K4Na2SbBi (P-6m2)
functional: WC
computed smallest direct gap: 0.214 eV

Mg6Te5Se (C2/m)
functional: HSE
computed smallest direct gap: 1.144 eV